At the ωB97M-V/SMD//B3LYP-D4 level, Al–N bond scission in AlCl2(H2O)-NH2, a molecular model of AlN, via acidic hydrolysis with H3O⁺ in water (3 additional explicit water molecules, 1 M etchant, hydrolysis) (remark: this method missed its lab check; the metal has fewer neighbors than in many solids, so may react far more easily than its film; the metal may hold too few waters; ωB97M-V's barriers on metals are below measured ones) shows an in vacuo electronic energy contribution to the free energy of activation at 25 °C of 30.6 kJ mol⁻¹, an implicit solvation contribution to the free energy barrier at 25 °C of 41.7 kJ mol⁻¹, a zero-point energy contribution to the Gibbs free energy of activation at 25 °C of -9.6 kJ mol⁻¹, a thermal enthalpy term ΔH‡_therm of the Gibbs energy of activation at 25 °C of 1.1 kJ mol⁻¹ and a contribution of the entropy of activation to ΔG‡ at 25 °C (−TΔS‡) of -4.1 kJ mol⁻¹.